Simulation summary

With r2SCAN+rVV10, we obtain for the (40$\bar{1}$) Cu$_{2}$ZrTe$_{3}$ surface [No. 12] a surface energy of 0.4 J/m2.

Calculations on La$_{3}$AlO$_{6}$ [No. 36] with HSE06 yield a calculated band gap of 5.8 eV.

With r2SCAN, we obtain for Sc$_{10}$As$_{3}$Te$_{3}$ [No. 189] a formation energy of -1.1 eV/atom.

With r2SCANh, we obtain for wolframite-type MnMoO$_{4}$ [No. 13] a magnetic moment of 0.0 μB/atom.

With r2SCAN, we obtain for BiScO$_{3}$ [No. 161] a magnetic moment of 0.0 μB/atom.

With Boltzmann equation in r2SCAN, we obtain for PdSi64 [P-43m] a ratio of the best direction's lattice thermal conductivity to the worst's at 300 K by the Boltzmann equation in r2SCAN of 1.00, a lattice thermal conductivity in its worst direction at 300 K by the Boltzmann equation in r2SCAN of 7.67 W/(m K), a mean width of the phonons, as a share of their frequency, at 300 K by the Boltzmann equation in r2SCAN of 1.84 % and a mean lattice thermal conductivity in r2SCAN at 300 K of 7.7 W/(m K).

With r2SCAN+rVV10, we obtain for the (110) chalcopyrite MgGeP$_{2}$ surface an ionization potential of 5.7 eV.

Calculations on the (010) Tb$_{5}$SnTe$_{5}$ surface [No. 12] with r2SCAN+rVV10 yield a work function of 3.7 eV.

Calculations on the (0001) Sc$_{3}$InSe$_{6}$ surface [No. 146] with r2SCAN yield a surface energy of 0.2 J/m2.

With rev-vdW-DF2, we obtain for MgPb$_{2}$ [No. 194] a volume of 28 Å³/atom.

Calculations on the (10$\bar{2}$) Hf$_{3}$C$_{2}$O surface [No. 12] with PBEsol yield a surface energy of 1.9 J/m2.

Calculations on L11 NiCu with r2SCAN yield a density of 9.33 g/cm³, an energy above competing phases of 39 meV/atom, a cohesive energy of 4.23 eV/atom and a states at Fermi level of 0.58 per eV per atom.

With Boltzmann equation in PET-OMat, on a structure that the potential relaxed and DFT didn't, we obtain for Ni2GeO4 [Fd-3m] (temperature: 300) a mean width of the phonons, as a share of their frequency, at 300 K by the Boltzmann equation in a learned potential of 1.00 %, a share of the lattice thermal conductivity that is tunnelling between modes at 300 K by the Boltzmann equation in a learned potential of 2.00 %, a share of the heat-carrying phonons' scattering that is by four-phonon collisions at 300 K by the Boltzmann equation in a learned potential of 3.0 % and a free path beyond which half of the heat is carried at 300 K by the Boltzmann equation in a learned potential of 122.1 nm.

With MPB, on r2SCAN with the gap of PBE0, we obtain for double perovskite LiLa$_{2}$TaO$_{6}$ (gap: own) a shortest wavelength at which a waveguide's dispersion is anomalous of 530 nm.

With r2SCAN, we obtain for CaFeOSe [No. 62] (remark: without LO-TO splitting) a highest zone-center phonon of 587 cm-1.

With r2SCAN, we obtain for Dy$_{4}$GaS$_{2}$ [No. 63] a density of 7.82 g/cm³, an energy above competing phases of 5 meV/atom and a states at Fermi level of 0.58 per eV per atom.

Calculations on BaGe$_{7}$N$_{10}$ [No. 7] with lattice dynamics at Γ (perturbation theory in HSE06, with r2SCAN's k-mesh correction) yield a lowest optical vibration at Γ of 25 cm⁻¹ and a highest vibration at Γ, without the longitudinal shift of 998 cm⁻¹.

Calculations on the (023) Fe$_{13}$Ge$_{2}$ surface [No. 2] with r2SCAN yield a surface energy of 2.2 J/m2.

Calculations on Bi24Nb2O41 [P222] with r2SCAN yield a largest coupling of a longitudinal thickness vibration of 0.6 %, a largest longitudinal piezoelectric strain coefficient of 11.3 pC/N, a largest longitudinal piezoelectric stress coefficient of 0.49 C/m², a largest transverse coefficient e31,f of a clamped film of 1.44 C/m², a largest longitudinal piezoelectric voltage coefficient of 23.1 mV m/N and a largest harvesting figure e31,f²/ε of 3.2 GPa.

With r2SCAN+rVV10, we obtain for LaCO [C2/m] a density of 5.41 g/cm³, an energy above competing phases of 50 meV/atom and a cohesive energy of 7.07 eV/atom.

With DD-RSH-CAM with spin-orbit coupling, we obtain for InGa$_{2}$AlO$_{6}$ [No. 15] a calculated excess of the least direct gap over the band gap by DD-RSH-CAM of 0.04 eV.

With r2SCAN, we obtain for Y$_{3}$AlO$_{6}$ [No. 36] a lattice thermal conductivity along a at 300 K by the Boltzmann equation in r2SCAN of 5.30 W/(m K), a lattice thermal conductivity along b at 300 K by the Boltzmann equation in r2SCAN of 4.02 W/(m K), a lattice thermal conductivity along c at 300 K by the Boltzmann equation in r2SCAN of 6.57 W/(m K), a free path beyond which half of the heat is carried at 300 K by the Boltzmann equation in r2SCAN of 40.9 nm, a mean lattice thermal conductivity with one isotope of each element at 300 K by the Boltzmann equation in r2SCAN of 5.30 W/(m K) and a share of the heat-carrying phonons' scattering that is by four-phonon collisions at 300 K by the Boltzmann equation in r2SCAN of 5.4 %.

Calculations on double perovskite LiBa$_{2}$OsO$_{6}$ with r2SCAN yield a density of 7.10 g/cm³, an energy above competing phases of -71 meV/atom, a cohesive energy of 5.34 eV/atom and a states at Fermi level of 0.37 per eV per atom.

Calculations on CaCuV$_{2}$O$_{7}$ [No. 14] with r2SCAN+U yield a density of 3.59 g/cm³ and an energy above competing phases of 29 meV/atom.

Calculations on HgZn2Te3 [Imm2] (temperature: 600, bands: hse06, carriers: holes, doping: 19) with strained cells' stresses (r2SCAN) yield a longitudinal modulus, as AMSET was given it of 74 GPa.

Calculations on Ho$_{3}$GaO$_{6}$ [No. 36] with r2SCAN yield a bulk modulus of 160 GPa.

With HSE06, we obtain for Ca4ZrN4 [P-1] a formation energy of -1.1 eV/atom.

With rev-vdW-DF2, we obtain for W2N [I41/amd] a magnetic moment of 0.0 μB/atom.

With LDA, we obtain for Y$_{4}$Mg$_{3}$Ir$_{2}$ [No. 10] a density of 6.39 g/cm³, an energy above competing phases of 36 meV/atom and a states at Fermi level of 0.71 per eV per atom.

With r2SCAN, with HSE06's ε∞, we obtain for SrFeSbO$_{5}$ [No. 15] a static dielectric constant of 12.

Calculations on ZnCN$_{2}$ [No. 119] with r2SCAN+rVV10 yield a formation energy of -0.2 eV/atom.

Calculations on Al$_{2}$CTe [No. 122] with HSE06 yield a volume of 19 Å³/atom.